Simulation summary

Nb$_5$WPtAl (Pmm2, #25) by vdW-DF -> density of states within about 0.4 eV of the Fermi level 1.155 states/eV per atom
ordered Sn$_{0.6}$Si$_{0.1}$Ge$_{0.3}$ (Imm2, #44) by N12 -> density of states within about 0.4 eV of the Fermi level 0.101 states/eV per atom
ordered YGa$_{1.5}$Al$_{1.5}$ (R$\bar{3}$m, #166), neutral Y-on-Ga antisite, 32-atom simulation cell by SG4 -> density of states within about 0.4 eV of the Fermi level 0.382 states/eV per atom
PdAl$_2$ (Fm$\bar{3}$m, #225), Zr substituting for Al, substituted fraction x = 1/16 by r²SCAN-L -> density of states within about 0.4 eV of the Fermi level 0.446 states/eV per atom
4Hc-tantalum(IV) selenide, Ti substituting for Ta (site 1 of 2), substituted fraction x = 1/16 by rVV10 -> density of states within about 0.4 eV of the Fermi level 0.675 states/eV per atom
LaY$_3$Ga$_4$ (P4/mmm, #123), Al substituting for Ga, substituted fraction x = 1/16 by MS-PBEl -> density of states within about 0.4 eV of the Fermi level 0.506 states/eV per atom
CsNpCuS$_3$ (Cmcm, #63), Co substituting for Cu, substituted fraction x = 1/6 by DFT (PBEsol) (remark: doubtful) -> density of states within about 0.4 eV of the Fermi level 1.022 states/eV per atom, spin polarisation near the Fermi level 99.55 %, net spin moment of the cell 16 μB, largest spin moment on one atom 2.908 μB
Sr$_2$Zn$_4$AlSn$_3$ (P$\bar{4}$m2, #115), La substituting for Sr, substituted fraction x = 1/8 by SG4 (remark: doubtful) -> density of states within about 0.4 eV of the Fermi level 0.248 states/eV per atom
ordered Zr$_{1.5}$Ti$_{0.5}$CoNiGe$_2$ (Pm, #6) by DFT (PBEsol) -> density of states within about 0.4 eV of the Fermi level 0.690 states/eV per atom, energy of mixing from Zr2CoNiGe2 and Ti2CoNiGe2 in the Pmc21 structure 6.592 meV/atom
ordered LaPtSb$_{0.5}$P$_{0.5}$ (P3m1, #156), neutral P-on-Pt antisite (next to 3 Sb), 24-atom simulation cell by optB88-vdW -> density of states within about 0.4 eV of the Fermi level 0.462 states/eV per atom
AuCu$_2$Sn$_3$ (P$\bar{3}$m1, #164), neutral Au self-interstitial, 36-atom simulation cell by r²SCAN+D3(BJ)-ATM -> density of states within about 0.4 eV of the Fermi level 0.291 states/eV per atom
FeNi$_6$Ga (P4/mmm, #123), neutral Ga vacancy, 32-atom simulation cell by r²SCAN+rVV10 -> density of states within about 0.4 eV of the Fermi level 0.609 states/eV per atom, spin polarisation near the Fermi level -47.58 %, net spin moment of the cell 26.15 μB, largest spin moment on one atom 3.208 μB
Pd$_3$CuO$_6$ (R3, #146) by BEEF-vdW -> density of states within about 0.4 eV of the Fermi level 0.542 states/eV per atom
MgLaRhSi$_2$ (I$\bar{4}$m2, #119), Zn substituting for Si, substituted fraction x = 1/10 by DFT (PBEsol) -> density of states within about 0.4 eV of the Fermi level 0.586 states/eV per atom
TiIr$_2$Ga (I4/mmm, #139), neutral Ir-on-Ga antisite, 32-atom simulation cell by r²SCAN-L -> density of states within about 0.4 eV of the Fermi level 0.336 states/eV per atom
Ti$_3$Cr$_2$C$_2$N$_3$ (R$\bar{3}$m, #166) by r²SCAN+rVV10 -> density of states within about 0.4 eV of the Fermi level 0.244 states/eV per atom, spin polarisation near the Fermi level -11.07 %, largest spin moment on one atom 2.341 μB
PtCuZn$_3$Sn$_2$ (P6$_3$/mmc, #194) by r2SCAN meta-GGA -> density of states within about 0.4 eV of the Fermi level 0.247 states/eV per atom
Y$_4$SeS$_2$ (R$\bar{3}$m, #166), Br substituting for S, substituted fraction x = 1/8 by HISS -> density of states within about 0.4 eV of the Fermi level 0.445 states/eV per atom
SrIrIn$_4$ (Pmma, #51), Zn substituting for In (next to 2 Ir), substituted fraction x = 1/16 by DFT (PBEsol) -> density of states within about 0.4 eV of the Fermi level 0.357 states/eV per atom
Ir$_3$Rh (P4/mmm, #123) by BEEF-vdW -> density of states within about 0.4 eV of the Fermi level 1.063 states/eV per atom
AgCuIn$_4$ (Cccm, #66) by vdW-DF2 -> density of states within about 0.4 eV of the Fermi level 0.369 states/eV per atom
Au$_2$Zn$_3$ (P$\bar{3}$m1, #164), Ni substituting for Au, substituted fraction x = 1/18 by HSE06 hybrid DFT -> density of states within about 0.4 eV of the Fermi level 0.318 states/eV per atom
CaNi3 (R-3m) by DFT (PBEsol) -> density of states within about 0.4 eV of the Fermi level 1.108 states/eV per atom, spin polarisation near the Fermi level -25.04 %, largest spin moment on one atom 0.329 μB
Ca2MnPd9 (P4/mmm), neutral Pd vacancy (site 2 of 4), 24-atom cell by r2SCAN meta-GGA -> density of states within about 0.4 eV of the Fermi level 0.669 states/eV per atom, spin polarisation near the Fermi level -10.69 %, net spin moment of the cell 10.51 μB, largest spin moment on one atom 4.298 μB
Ba$_2$In$_2$Bi$_2$P (C2/m, #12), Sb substituting for Bi, substituted fraction x = 1/8 by HSE06 hybrid DFT -> density of states within about 0.4 eV of the Fermi level 0.259 states/eV per atom
Ti$_2$NbRuAl$_4$ (Pmmm, #47), neutral Ti-on-Al antisite (next to 4 Al, 4 Nb and 4 Ti), 32-atom simulation cell by DFT (PBEsol) -> density of states within about 0.4 eV of the Fermi level 0.675 states/eV per atom
Sc$_9$In$_3$O$_2$ (P$\bar{3}$m1, #164) by r2SCAN meta-GGA -> density of states within about 0.4 eV of the Fermi level 0.887 states/eV per atom
YZn$_3$ (Pnma, #62) by r2SCAN meta-GGA -> density of states within about 0.4 eV of the Fermi level 0.425 states/eV per atom
NiAs-type aluminum monophosphide by HSE06 hybrid DFT -> density of states within about 0.4 eV of the Fermi level 0.114 states/eV per atom
Ca$_2$FeN$_2$ (C2/m, #12) by DFT (PBEsol) (remark: not the ground state) -> density of states within about 0.4 eV of the Fermi level 0.373 states/eV per atom, spin polarisation near the Fermi level -2.00 %, largest spin moment on one atom 1.447 μB
ordered Pd$_2$ZnSn$_{0.5}$Ge$_{0.5}$ (P4/mmm, #123), Li substituting for Zn (8-fold site), substituted fraction x = 1/8 by HSE06 hybrid DFT -> density of states within about 0.4 eV of the Fermi level 0.304 states/eV per atom
Cu$_3$SiTe$_4$ (I$\bar{4}$2m, #121), Li substituting for Cu (site 2 of 2), substituted fraction x = 1/12 by r2SCAN meta-GGA -> density of states within about 0.4 eV of the Fermi level 0.451 states/eV per atom